HSEsol predicts that Hf3NbAl2 (space group C2/m, No. 12) has a calculated energy gap of 0.00 eV.

HISS+SOC predicts that Cs2KH6N3 (space group Cm, No. 8) has a calculated energy gap of 3.95 eV.

GAM predicts that Ga6N5As (space group P31m, No. 157) has an average electron effective mass of 0.10 m0.

DFT (PBEsol) gives Ti4CoCuAl4 (space group Amm2, No. 38) a polycrystalline longitudinal elastic wave velocity v_l of 6.801 km/s, a S-wave velocity of the polycrystalline material of 3.767 km/s and a Debye characteristic temperature from elastic data of 512.3 K.

r2SCAN meta-GGA predicts that Cd5Mn3Se4Te4 (space group R3m, No. 160) (remark: not the ground state) has an atomic volume of 30.7 Å³ per atom.

r2SCAN meta-GGA gives CsLiSnF6 (space group P312, No. 149) (remark: without LO-TO splitting) a highest-frequency Γ mode without LO–TO splitting of 565 1/cm.

HSE06 hybrid DFT predicts that TiCuZnAl (space group Pmmm, No. 47) (remark: doubtful: it relaxed to a cell whose proportions differ from the given one's by over 8%) has a N(E) within ~0.2 eV of E_F of 0.426 states/eV per atom and an average band velocity magnitude at E_F of 5.353 10⁵ m/s.

PBEsol+SOC gives MnFe2ZnN (space group P4/mmm, No. 123) (+2% biaxial strain in the (110) plane) a N(E) within ~0.2 eV of E_F of 1.018 states/eV per atom, a max. atomic spin moment m_s of 3.005 Bohr magnetons and a maximum absolute site-resolved orbital moment m_orb of 0.068 Bohr magnetons.